First-principles data

Calculations on W on Mo's site at the stacking fault on (110) in MoSi2 in I4/mmm (with a shift of 1/4[1-11]) with DFT (r2SCAN) (remark: not checked against measurements) yield an E_seg at the site nearest the fault plane, negative for binding of 0.065 eV and a segregation energy at the lowest-energy site near the fault (negative = bound) of 0.001 eV. Calculations on the reaction Hf(NMe2)4 → HfC8H24N4(H)* (in which the surface's O-H bond parts, with what it took from the surface in brackets; Hf(NMe2)4 = tetrakis(dimethylamido)hafnium) at a full inhibitor layer of iodoethane (bound by EtI → C2H5* + I*; 1.7 per nm²) on amorphous HfO2 with 6.7×10¹⁴ OH/cm² (supercell area 1.19 nm², p_gas = 10 Pa) with transition-state theory on HSE06-D3(BJ)//r²SCAN+rVV10 (remark: not checked against measurements; crowded by its periodic images; from a constrained structure, not a true saddle; one patch of a glass that a learned potential made; other bonds change too; the product can fall back, so it assumes a further step that takes 1 s; with estimated vibrations) yield a log10 of the net turnover frequency in s⁻¹ at 150 °C, neglecting competing reactions of 2.3, a log10 of the net turnover frequency in s⁻¹ at 250 °C, neglecting competing reactions of -2.1 and a log10 of the net turnover frequency in s⁻¹ at 350 °C, neglecting competing reactions of -5.1. With LAK on r²SCAN geometries, we obtain for F-43m 3C-SiC with 1.56% N occupancy of the C site (7.6×10²⁰ cm⁻³) (neutral dopants in a periodic supercell, undoped r2SCAN lattice parameters, without SOC) (remark: not checked against measurements) a ratio of doped to pristine band group velocity at the Fermi level, with supercell folding corrected for of 1, a spectral weight of the unfolded band at the Fermi surface of 96 %, a N contribution to the band at the Fermi level of 1.3 % and a band weight on replaced host atom (undoped, at FS) of 0.4 %. Calculations on a Mo atom (in C5MoO5; bonded to 3 C and 2 O, and to 3 Ir of the surface) of reacted Mo(CO)6 (split into C5MoO5 (on Ir and O) and CO (on Ir)) on Ir(111)-(2×2) with 0.25 ML of O in fcc sites (coverage 0.98 × 10¹⁴ cm⁻²) with r²SCAN on r²SCAN+rVV10 geometries (remark: other products may be lower) yield an atoms-in-molecules (AIM) charge on Mo in the ground state of 1.57 e, a QTAIM charge of Mo in the presence of the core hole, including the hole's charge of 1.17 e and a ΔN_Bader of the adsorbate (core-hole state minus ground state, overestimates charge transfer) of 1.10.